First-principles data

At the DFT-HSE06 level, N on O's site in amorphous Ga-Zn oxide (Ga:Zn = 1:2) (mean over 3 sites with 4 Zn around the replaced O) (remark: a learned potential made the glass; not checked against measurements, and a related check on crystals missed; a single hole may be bound too weakly) shows a transition level below conduction band (+1/0) of 1.63 eV, a transition level below conduction band (0/-1) of 0.96 eV, a transition level above valence band (+1/0) of 1.23 eV and a transition level above valence band (0/-1) of 1.91 eV.
At the HISS level, O-site N in amorphous Ga-Zn mixed oxide ([Ga]:[Zn] = 1:5) (O site originally coordinated by four Zn atoms at 1.85, 1.94, 2.02 and 2.44 Å) (remark: a learned potential made the glass; not checked against measurements, and a related check on crystals missed; a single hole may be bound too weakly; one site in one model; includes a lasting rearrangement of the glass) shows a transition level below conduction band (+1/0) of 1.06 eV and a transition level above valence band (+1/0) of 2.38 eV.
According to HISS, oxygen interstitial defect in a-Ga-Zn-O, Ga/Zn = 1/1 (site hosting a peroxide anion at net defect charge 0, cation–O distances 1.93 Å (Ga) and 2.02 Å (Zn) for one atom, 1.96 and 1.96 Å (both Zn) for the other) (remark: a learned potential made the glass; not checked against measurements, and a related check on crystals missed; a single hole may be bound too weakly; one site in one model; may include the glass's own relaxation) has a transition level below conduction band (0/-1) of 1.51 eV, a transition level below conduction band (-1/-2) of 2.08 eV, a transition level above valence band (0/-1) of 2.55 eV and a transition level above valence band (-1/-2) of 1.99 eV.
According to HISS, O vacancy in amorphous In–Ga–Zn–O with a cation ratio In:Ga:Zn of 3:1:1 (avg. over sites) (remark: a learned potential made the glass; not checked against measurements; some of its traps are shallow in r2SCAN, and may ionise in a larger cell; leaves out sites that trap nothing; at some sites another trap is over 1 eV lower) has a transition level below conduction band (+2/0) of 0.00 eV, a transition level below conduction band (+2/0, after any downhill hop at each charge) of -0.17 eV and a transition level below conduction band (+2/0, with both charges kept at one site) of 0.08 eV.